Computed values

Ta6OsC3 [P63/mmc]; GGA-PBE; net magnetization 0.00 Bohr magnetons per atom
Cs3SnF5 [Pc]; r2SCAN+rVV10; net magnetization 0.00 Bohr magnetons per atom
LaPdAuInSn [P4/nmm]; GGA-PBE; net magnetization 0.00 Bohr magnetons per atom
BaBeAs2 [Imm2]; GGA-PBE; net magnetization 0.00 Bohr magnetons per atom
K3Au3Sb2 [R-3m]; r²SCAN; net magnetization 0.00 Bohr magnetons per atom
Li2BaGeS4 [I-42m]; r²SCAN; net magnetization 0.00 Bohr magnetons per atom
La2NiPtO6 [P21/c]; r2SCAN+rVV10; net magnetization 0.00 Bohr magnetons per atom
Na3Ba2NbN4 [C2/c]; r2SCANh; net magnetization 0.00 Bohr magnetons per atom
lithium borocarbide [P63/mmc]; rev-vdW-DF2; net magnetization 0.00 Bohr magnetons per atom
sodium chloride [R3m]; r²SCAN; net magnetization 0.00 Bohr magnetons per atom
V(OH)2 [P-3m1]; r2SCAN+U+rVV10; net magnetization 0.00 Bohr magnetons per atom
Sr2FeRuO6 [I4/mmm]; r2SCAN+U; net magnetization 0.00 Bohr magnetons per atom
Fe2O(SO4)F2 [Ima2]; GGA-PBE; net magnetization 0.00 Bohr magnetons per atom
orthorhombic calcium metatantalate; r²SCAN; net magnetization 0.00 Bohr magnetons per atom
TaI3Br2 [Pmmn]; r2SCAN+D4; net magnetization 0.00 Bohr magnetons per atom
Cs2KZn3As3 [P63/mcm]; r²SCAN; net magnetization 0.00 Bohr magnetons per atom
La4AuSbO4 [Cmmm]; GGA-PBE; net magnetization 0.00 Bohr magnetons per atom
FeCo2Ir2 [R-3m]; r²SCAN; net magnetization 0.19 Bohr magnetons per atom
Nb3Co4Sb4 [P-43m]; GGA-PBE; net magnetization 0.08 Bohr magnetons per atom
PbCoCl4 [I-42d]; r2SCAN+U; net magnetization 0.00 Bohr magnetons per atom
KPrSiS4 [P21]; HSEsol (remark: 4f moments left out); net magnetization 0.00 Bohr magnetons per atom
RbSrBr3 [Cmcm]; r2SCAN+rVV10; net magnetization 0.00 Bohr magnetons per atom
NaNi2TeO6 [C2221]; r2SCAN+U; net magnetization 0.00 Bohr magnetons per atom
GaTaF6 [R-3]; r²SCAN; net magnetization 0.00 Bohr magnetons per atom
NiOsO4 [P2/c]; r²SCAN; net magnetization 0.00 Bohr magnetons per atom
MnSc2S4 [Fd-3m]; r2SCAN+rVV10; net magnetization 0.00 Bohr magnetons per atom
Li4YNiSi2 [R-3m]; GGA-PBE; net magnetization 0.00 Bohr magnetons per atom
N2IO6Br [P1]; rev-vdW-DF2; net magnetization 0.00 Bohr magnetons per atom
Rb3Zr2F11 [I4/mmm]; r²SCAN; net magnetization 0.00 Bohr magnetons per atom
BaPt2Ga3 [P6/mmm]; r²SCAN; net magnetization 0.00 Bohr magnetons per atom
CuNb4C2S4 [P3m1]; r2SCAN+rVV10; net magnetization 0.00 Bohr magnetons per atom
Sc2RhIr4AlB2 [P4/mbm]; r²SCAN; net magnetization 0.00 Bohr magnetons per atom